Computed values

compound	symmetry	theory	magnetization M [Bohr magnetons per atom]
tetragonal lead titanium oxide	-	PBE	0.0
LiLaSe2	R-3m	r²SCAN	0.0